Computed values

Si(100)-(2×1), with one F on each dimer atom, etch step (*Si)2(*SiF)Si• + CH3Cl(g) → (*Si)2(*SiF)SiCl + CH3(g) (the dangling bond taking Cl from CH3Cl), 1.18 nm² cell
functional: transition-state theory on rev-vdW-DF2//r2SCAN+rVV10
remark: r2SCAN+rVV10 missed its lab check on barriers; semilocal DFT tends to lower or remove radicals' barriers
log10 of the elementary-step rate per free surface site in s⁻¹ from the gas at p = 1 Torr and T = 250 °C: 4.5
log10 of the elementary-step rate per free surface site in s⁻¹ from the gas at p = 1 Torr and T = 600 °C: 4.4
log base 10 of the per-second reaction rate constant of the adsorbed species at 25 °C: 9.6
log base 10 of the per-second reaction rate constant of the adsorbed species at 250 °C: 11.0
log base 10 of the per-second reaction rate constant of the adsorbed species at 600 °C: 11.9